DFT results

CaAu2Ga5 [C2/m, no. 12]; DFT (r2SCAN); theoretical band gap 0.0 eV
Zr2VPt9 [P4/mmm, no. 123]; DFT (r2SCAN); mean Bader charge (Zr) 1.96 e; mean Bader charge (V) 1.41 e; mean Bader charge (Pt) -0.59 e
LiGd(CN2)2 [P21/m]; hybrid DFT (HSE06); theoretical least direct gap 4.38 eV
Tl3BiPo [P21/m]; r2SCAN+rVV10; states at the Fermi level per eV per atom of its element (Tl 6s) 0.010; states at the Fermi level per eV per atom of its element (Tl 6p) 0.065; states at the Fermi level per eV per atom of its element (Bi 6s) 0.020; states at the Fermi level per eV per atom of its element (Bi 6p) 0.085; states at the Fermi level per eV per atom of its element (Po 6p) 0.031
Ca3MgSc3Se8 [R-3m]; DFT (r2SCAN); unscreened plasma energy of free electrons 2.29 eV; least unscreened plasma energy over polarisations 2.12 eV; lowest plasmon 0.87 eV; width of clear window above plasmon 0.05 eV; sunlight absorbed by an opaque piece 78 %; daylight through a 10 nm film 85 %
Sc2HfRh4Zn [R-3m, no. 166]; DFT (r2SCAN); nearest neighbours (Sc–Rh) 2.64 Å; nearest neighbours (Hf–Rh) 2.69 Å; nearest neighbours (Rh–Zn) 2.76 Å
Tl3TmSe3 [P21/m, no. 11]; r2SCAN+rVV10; nearest neighbours (Tm–Se) 2.80 Å; nearest neighbours (Tl–Se) 2.99 Å
Ag4CdGe2S7 [Cc, no. 9]; GW (G0W0@r2SCAN); quasiparticle weight at valence top 0.75; quasiparticle weight at conduction bottom 0.79
grumiplucite (Bi2HgS4); r2SCAN+rVV10; bulk modulus 36 GPa
ordered Zr1.5Ti1.5Au [Pmm2, no. 25]; DFT (r2SCAN); sizes of spin moments (with spin-orbit coupling, Ti) 0.47 μB
Sr3Ir2As4 [C2/m, no. 12]; DFT (r2SCAN); plasma frequency 2.66 eV; rms Fermi velocity 4.09 ×10⁵ m/s; resistivity times mean free path 30.1 ×10⁻¹⁶ Ω m²; lowest plasma frequency 1.42 eV; highest plasma frequency 3.50 eV; resistivity times mean free path along best axis 18.2 ×10⁻¹⁶ Ω m²
Rh12Ir3Cu [P4/mmm]; DFT (r2SCAN); states at the Fermi level per eV per atom of its element (Rh 4d) 1.12; states at the Fermi level per eV per atom of its element (Ir 5d) 1.10; states at the Fermi level per eV per atom of its element (Cu 3d) 0.56
Rb4LiCe3Se8 [R-3m, no. 166]; r2SCAN+rVV10; electrons per atom (filled shells, Rb 4p) 6.0; band centre from the Fermi level (filled shells, Rb 4p) -11.06 eV; electrons per atom (filled shells, Ce 5d) 2.0; electrons per atom (filled shells, Ce 4f) 1.0; band centre from the Fermi level (filled shells, Ce 4f) -0.99 eV; electrons per atom (filled shells, Se 4p) 4.8
Li2Mg2NiRhIn2 [P-4m2, no. 115]; DFT (r2SCAN); volume 16 Å³ per atom
Nb2IrGa3 [P63/mmc, no. 194], 193Ir Mössbauer spectrum; DFT (r2SCAN); isomer shift against Ir metal (Ir) 0.02 mm/s
Zn3InSb3 [R-3, no. 148]; r2SCAN+rVV10; field gradient Vzz (Zn) -1.69 ×10²¹ V/m²; field gradient's asymmetry (Zn) 0.61; quadrupole coupling size (Zn) 4.99 MHz; highest NQR line (Zn) 1.41 MHz; field gradient Vzz (In) 0.19 ×10²¹ V/m²; field gradient's asymmetry (In) 0.00
Rb2KAlH6 [Fm-3m, no. 225]; r2SCAN with spin–orbit coupling; valence spin splitting 0.00 meV; valence spin splitting coefficient α 0.00 eV Å; conduction spin splitting 0.00 meV; conduction spin splitting coefficient α 0.00 eV Å
V2Pd8Pt [C2/m, no. 12]; DFT (r2SCAN); site moments (V) 1.51 μB; site moments (Pt) -0.09 μB
Li2TlGaSe4 [I-4, no. 82]; r2SCAN+rVV10; theoretical least direct gap with spin-orbit coupling 1.58 eV
Mn6CoPt [P4/mmm, no. 123]; DFT (r2SCAN) (remark: metallic, and in good metals electrons carry most of the heat); bulk over shear modulus 1.45; longitudinal sound speed 5.11 km/s; transverse sound speed 3.06 km/s; mean sound speed 3.39 km/s; Debye temperature 424 K; minimum lattice thermal conductivity 1.1 W/(m K)
Cu6AuGa2 [Immm, no. 71]; DFT (r2SCAN); field gradient Vzz (Ga) -9.23 ×10²¹ V/m²; field gradient's asymmetry (Ga) 0.99; quadrupole coupling size (Ga) 38.2 MHz; highest NQR line (Ga) 22.0 MHz
ZnCr2GeO6 [R3, no. 146]; r2SCAN+U; shear modulus 103 GPa; Young's modulus 267 GPa; Poisson ratio 0.30; density 5.72 g/cm³; hydrostatic bulk modulus 217 GPa; universal anisotropy index 0.05
Nd3Rh4Sn13 [Pm-3n, no. 223]; DFT (r2SCAN); states at Fermi level with spin-orbit coupling 0.31 per eV per atom
Sc3Ag3Sb4 [I-43d, no. 220]; r2SCAN with spin–orbit coupling; valence spin splitting 70 meV; conduction spin splitting 0.00 meV